{"formula": "BaBe5P4", "sg": "I-4m2", "xc": "r²SCAN", "shear modulus [GPa]": 64, "E-modulus [GPa]": 152}
{"formula": "TaV2C2", "sg": "C2/m", "xc": "r²SCAN", "atomic volume [A^3/atom]": 11.1}